DFT results

Q: What does RPA@r2SCAN give for orthorhombic NbPd₄Ti (space group Cmmm) (remark: doubtful: the cell and its end members may not have kept one structure)?
A: The excess enthalpy over a mechanical mixture of I4/mmm NbPd₂ and I4/mmm TiPd₂ is -19.09 meV/atom.